Simulation summary

According to GGA-PBEsol, Ni3Fe2 in I4/mmm (remark: without LO-TO splitting) has a highest zone-center phonon of 300 cm⁻¹.